crystal  space group  case  theory  remark  result
α-cristobalite SiO2(101) with 4.9 single silanols per nm²  -  etch step (*O)3Si(OCH3) + HCl(g) → (*O)2SiCl(OCH3) + *OH (HCl breaking the Si-O back bond), 1.63 nm² cell  transition-state theory on RPBE//r2SCAN+rVV10  r2SCAN+rVV10 missed its lab check on barriers  log10 of the reaction rate per free site in s⁻¹ from the gas phase at 1 Torr and 25 °C -26.3; log10 of the reaction rate per free site in s⁻¹ from the gas phase at 1 Torr and 250 °C -14.0; log10 of the reaction rate per free site in s⁻¹ from the gas phase at 1 Torr and 600 °C -7.4
gas-phase ion-pair formation e⁻ + AlCl3(py) → AlCl3⁻ + pyridine⁺ + e⁻  -  py: pyridine  ωB97M-V//ωB97X-D3(BJ)  not checked against measurements  reaction threshold energy from thermochemistry at 0 K 9.62 eV
CCH<sub>2</sub>CHC/Rh(211)  -  -  rev-vdW-DF2  -  shortest adsorbate-to-substrate C–Rh bond distance 1.92 Å; length of the longest C-C bond within the adsorbed species 1.51 Å; longest C-H bond length in the adsorbate 1.11 Å
gaseous NbOCl2  -  name: dichlorooxoniobium  binary-encounter-Bethe (BEB) theory on Hartree-Fock orbitals with an ωB97M-V threshold  not checked against measurements; Hartree-Fock's electronic state may differ from DFT's  electron-impact TICS at 10 eV 0.0656 Å²; electron-impact TICS at 12 eV 0.215 Å²; electron-impact TICS at 15 eV 1.04 Å²; electron-impact TICS at 20 eV 3.71 Å²; electron-impact TICS at 30 eV 7.24 Å²; electron-impact TICS at 50 eV 10.2 Å²
dissociative electron attachment to gas-phase GeH<sub>2</sub>(SiH<sub>3</sub>) yielding GeH(SiH<sub>3</sub>)⁻ + H  -  -  PBE0-D3(BJ)//ωB97X-D3(BJ)  not checked against measurements  reaction threshold energy from thermochemistry at 0 K 0.90 eV
hexagonal gallium nitride  -  F-vacancy pair (FN–VGa), charge +1, spin 1, about Cs symmetry, nucleus: Ga with 4 N at 1.93 to 1.94 Å, 1.93 Å from the atom with the most spin, mean of 2 alike  HSE  the ground state is unsure; the isotropic part lacks core polarization  ⁶⁹Ga isotropic hyperfine coupling -48.8 MHz; ⁶⁹Ga anisotropic hyperfine parameter b (A∥ = a + 2b) 2.07 MHz
N-doped Σ3 (112)[1-10] symmetric tilt grain boundary of fcc Cu  -  area per solute atom of 0.63 nm²  r²SCAN  this method missed its lab check  impurity segregation energy at the preferred site with respect to an interstitial position in bulk Cu (negative = exothermic) -0.39 eV
CH<sub>2</sub> + O → CH + OH reaction with all species adsorbed on Ru(0001)  -  -  RPBE//rev-vdW-DF2  -  barrier height from the separately adsorbed reactants 1.29 eV
clean Mo(110)  -  inhibitor layer of imidazole (bound by imidazole → C3H3N2* + ½ H2), supercell area 1.54 nm², surface density 0.7 molecules per nm²  r2SCAN+rVV10  -  work function φ 3.94 eV
dissociation of adsorbed CH<sub>3</sub>CHCH<sub>2</sub> into adsorbed CH<sub>2</sub>CHCH<sub>2</sub> and H on Co/Si-terminated CoSi(100) at a preadsorbed Si coverage of 15.4 nm⁻²  -  supercell area of 1.17 nm²  harmonic transition-state theory on rev-vdW-DF2  this method missed its lab check on clean surfaces' barriers; the surface itself rearranges; the barrier may be too high, as the path starts above the reactants' lowest state; the layer rearranges into a higher form than its reference, and a lower one may exist  log10(k<sub>1</sub>/s⁻¹), forward step, T = 200 °C -3.7; log10(k<sub>1</sub>/s⁻¹), forward step, T = 300 °C -0.6; log10(k<sub>1</sub>/s⁻¹), forward step, T = 400 °C 1.6
Si(001)-(2×1) with no spectator adsorbates around the reaction site  -  reaction PH2* → PH* + H* (decomposition of an adsorbed fragment; the group's H moves to a surface Si atom that is two bonds from its site, and its P atom bonds to a surface Si atom that is two bonds from its site) at the two atoms of one dimer (Si-PH2 and Si-H), 2.36 nm² supercell  transition-state theory on rev-vdW-DF2//r2SCAN+rVV10  r2SCAN+rVV10 missed its lab check on barriers; a bare dimer is flat rather than buckled in some state; a spin crossing wasn't calculated  log10 of the rate constant in s⁻¹ at 400 °C 4.4; log10 of the rate constant in s⁻¹ at 600 °C 6.3; log10 of the rate constant in s⁻¹ at 800 °C 7.5; log10 of the rate constant in s⁻¹ at 1000 °C 8.4
cubic La<sub>4</sub>Sb<sub>3</sub>  I-43d, No. 220  after r2SCAN structural relaxation  HSE  without dispersion, so weakly bound layers or chains may lie too far apart  product of bulk resistivity and electron mean free path, ρ₀λ, for constant mean free path 25.4 ×10⁻¹⁶ Ω m²
gas-phase ion-pair formation e⁻ + GeH3Et → GeH2Et⁺ + H⁻ + e⁻  -  -  CCSD(T)//ωB97X-D3(BJ)  not checked against measurements  reaction threshold energy from thermochemistry at 0 K 10.11 eV
clean cubic TaN(100) in a distorted geometry  -  surface Ta atom (bonded to 5 N, and to Si of the adsorbate; 0.6 Å below the adsorbate-free surface's top heavy atom) beside reacted SiMe3(NHSiMe3) (split into C3H10NSi (on Ta) and C3H9Si (on Ta)), adsorbate coverage of 0.65 per nm²  r2SCAN ΔSCF on r2SCAN+rVV10 geometries  its lab check passed, but had no case like this; the thin slab distorts; the surface is metastable, as it has a lower form; the slab is probably too thin, so it may be 0.4 eV off; other products may be lower  Ta 4f7/2 chemical shift referenced to the substrate's own Ta 4f7/2 line -0.35 eV; Ta 4f7/2 BE shift from the substrate line (initial-state part only) -0.44 eV; final-state (screening) contribution to the Ta 4f7/2 binding energy shift from the substrate line 0.09 eV
the 180° domain wall on (10-10) in wurtzite Al0.667Zn0.167Hf0.167N  -  the zigzag inversion boundary IDB*, one random arrangement of 216 sites  r2SCAN+rVV10  not checked against measurements  domain wall formation energy per unit area 193 mJ/m²; mean barrier for sideways motion of the flat domain wall by one step 328 mJ/m²
an adlayer of AlF on Al-terminated Al3Ta(110)  -  1.4 nm² cell  rev-vdW-DF2  not checked against measurements; at best metastable in rev-vdW-DF2  coverage-averaged adsorption energy at 8.6/nm², per adsorbate, negative when stable -1.80 eV; coverage-averaged adsorption energy at 12.9/nm², per adsorbate, negative when stable -1.70 eV
cubic iridium (Ir)  Fm-3m, No. 225  free-standing (110) nanofilm (thickness 1.36 nm), 10 ML thick  r²SCAN  not checked against measurements  formation energy per atom relative to the parent bulk crystal at 0 K 0.409 eV/atom; excess energy normalized by the nominal surface area at 0 K 3.12 J/m²
NH<sub>2</sub>/NH-terminated amorphous Si<sub>3</sub>N<sub>4</sub> (4.3 NH<sub>2</sub>/nm², 4.3 NH/nm²)  -  reaction N-H* + RuCp2 → N-Ru(C5H5)* + CpH (RuCp2 = bis(cyclopentadienyl)ruthenium) at a full inhibitor layer of acetylacetone (enol) (bound by Hacac + NH2* → C5H7O2* + NH3; 3.4 per nm²), surface cell area 1.16 nm²  ωB97M-V//r2SCAN+rVV10  not checked against measurements; from a constrained structure, not a true saddle; its edge-sharing tetrahedra may be unusually reactive; one patch of a glass that a learned potential made; the slab has a lower form  apparent activation energy relative to the separated reactants 5.85 eV; energy barrier with respect to the adsorbed state 6.58 eV; shift of the transition-state energy by the inhibitor, inhibited less uninhibited surface, each at its best site 3.73 eV
amorphous multicomponent oxide with In, Ga and Zn cations in a mole ratio of 1:3:2  -  O atom (neighbours Ga at 1.82 Å (which has 4 O), Ga at 1.84 Å (4 O), Zn at 2.25 Å (5 O), Zn at 2.41 Å (5 O)), defect-free quenched configuration #2, spectral broadening 1 eV, measured ZnO peak used as the energy calibration standard  LAK with a full core hole on r2SCAN geometries  not checked against measurements; a learned potential made the glass  O K-edge σ<sub>abs</sub> at peak 1 of 3 1.46 Mb; X-ray absorption cross-section σ at the 2nd of 3 O K-edge peaks 0.90 Mb; oxygen K-edge X-ray absorption cross section at peak 3 of 3 0.45 Mb
SiCl<sub>2</sub>OCH(CH<sub>3</sub>)<sub>2</sub>/C54-TiSi<sub>2</sub>(111) (Si-terminated)  -  -  RPBE//rev-vdW-DF2  the same calculation in rev-vdW-DF2 missed its lab check  formation energy relative to CH<sub>4</sub>(g), H<sub>2</sub>O(g), SiH<sub>4</sub>(g), HCl(g) and H<sub>2</sub>(g) 0.45 eV
amorphous InGaZnO4  -  In atom (with a share of the trapped electrons; neighbours O at 2.10, 2.13, 2.15 and 2.20 Å; nearest metal Ga at 2.97 Å; 3.29 Å from the defect) at interstitial H (charge -1; as a hydroxyl; nearest metals Zn at 2.4 Å, Ga at 2.4 Å, Zn at 2.7 Å, In at 3.1 Å and In at 3.3 Å)  r²SCAN  a learned potential made the glass; metals trap two of the electrons, and in HSE06 such forms are almost never as stable as charge +1; includes a lasting rearrangement of the glass  s-electron gain inside the atomic sphere vs. the same atom with no defect 0.05
non-polar orthorhombic (Pbcn) HfO2 with Ce on 6.25% of the cation sites  -  clamped to the polar phase's (001) plane at -2% biaxial strain, in its own lowest orientation, one quasi-random Hf30Ce2O64 cell  r2SCAN+rVV10  not checked against measurements  energy above the polar Pca2_1 film 30.8 meV per formula unit
amorphous WO3 with 4.1 OH per nm² (a model of tungsten's native oxide)  -  reaction Ru(tmm)(CO)3 → Ru(tmm)(CO)2* + CO (Ru(tmm)(CO)3 = tricarbonyl(trimethylenemethane)ruthenium) at a full inhibitor layer of (dimethylamino)trimethylsilane (bound by SiMe3(NMe2) + H* → SiC3H9* + C2H7N; 2.7 per nm²), less one molecule per cell,, 1.46 nm² cell, gas at 10 Pa  transition-state theory on r2SCAN+rVV10  not checked against measurements; an unconfirmed saddle; one patch of a glass that a learned potential made; with estimated vibrations  Arrhenius E<sub>a</sub> of the reaction from the adsorbed state at 250 °C 1.70 eV; log10 of the frequency factor for reaction of the adsorbed molecule in s⁻¹ at 250 °C 13.9; base-10 logarithm of the unimolecular rate constant from the adsorbed state in s⁻¹ at 250 °C -2.5; log10 of the reverse rate constant in s⁻¹ at 250 °C 9.9; log10 γ (γ = reaction probability per collision) at 250 °C -14.0
gaseous RuBr2(CO)4  -  name: dibromotetracarbonylruthenium  B2GP-PLYP-D3(BJ)//ωB97X-D3(BJ)  not checked against measurements  IE_v 9.24 eV; adiabatic ionization energy 8.71 eV; vertical electron affinity 0.88 eV; electron affinity (adiabatic, anion in loosely held pieces) 1.77 eV; VDE (fragmented anion, loosely held together) 3.30 eV
*Al(CH<sub>3</sub>CH(CH<sub>2</sub>)CH<sub>3</sub>)3I → *Al(CH<sub>3</sub>CH(CH<sub>2</sub>)CH<sub>3</sub>)3 + *I over θ-CuAl<sub>2</sub>(001) (Al-terminated)  -  -  RPBE//rev-vdW-DF2  this method puts whole depositions too far uphill  ΔE<sub>r</sub> (each adsorbed species calculated separately) 0.03 eV
gas-phase DEA channel TaO(NH<sub>2</sub>)<sub>2</sub> + e⁻ → TaO(NH<sub>2</sub>) + NH<sub>2</sub>⁻  -  -  CCSD(T)//ωB97X-D3(BJ)  not checked against measurements  reaction threshold energy from thermochemistry at 0 K 3.78 eV
dissociative electron attachment to gas-phase CH<sub>3</sub>Cl yielding CH<sub>3</sub>⁻ + Cl  -  -  PBE0-D3(BJ)//ωB97X-D3(BJ)  not checked against measurements  reaction threshold energy from thermochemistry at 0 K 3.61 eV
gaseous Te(vinyl)2⁻  -  doublet, anion of: divinyltellurium  ωB97X-D3(BJ)  the ion is at best metastable  q<sub>Hirshfeld</sub>(Te) -0.25 e; Hirshfeld charge on each vinyl ligand -0.37 e; Hirshfeld spin population ρ<sub>spin</sub>(Te) 0.39; Hirshfeld spin population on each vinyl ligand 0.31
monoclinic hafnium oxide  P2<sub>1</sub>/c, No. 14  substitutional F impurity at the O site (FO), threefold-coordinated O site, +1 charge state  GGA-PBEsol  -  distance between F and its nearest Hf neighbour 2.14 Å; bond-stretching force constant k between F and its nearest Hf neighbor 3.8 eV/Å²; F–Hf distance to the 2nd nearest Hf atom 2.17 Å; radial F–Hf force constant k<sub>r</sub> (2nd closest neighbouring Hf atom) 2.3 eV/Å²; distance between F and its 3rd closest Hf neighbor 2.26 Å; k<sub>stretch</sub>(F–Hf) for the 3rd nearest Hf 1.2 eV/Å²
gaseous MoCp⁻  -  septet, anion of: (cyclopentadienyl)molybdenum  ωB97M-V//ωB97X-D3(BJ)  -  electronic energy of the triplet relative to the septet 0.72 eV
cubic aluminum (Al)  Fm-3m, No. 225  stretched along [221], otherwise unconstrained  r²SCAN  not checked against measurements  critical engineering strain ε<sub>c</sub> at peak tensile stress 12.5 %
the reaction TiI4* → TiI3* + I* on Si-terminated TiSi(210) (axes b < c < a)  -  -  harmonic transition-state theory on rev-vdW-DF2  this method missed its lab check on barriers  log10(k<sub>1</sub>/s⁻¹), forward step, T = 200 °C 12.2; log10(k<sub>1</sub>/s⁻¹), forward step, T = 300 °C 12.2; log10(k<sub>1</sub>/s⁻¹), forward step, T = 400 °C 12.3; lg(k<sub>rev</sub>/s⁻¹) at 300 °C, site-normalised, unit coverages 10.5; log10 γ at 300 °C, γ = reaction probability per gas-surface collision 0.0